Calculations on tetragonal Hf2Ge (space group I4/mcm, #140) with r2SCAN+rVV10+SOC yield a formation energy of -0.75 eV atom⁻¹.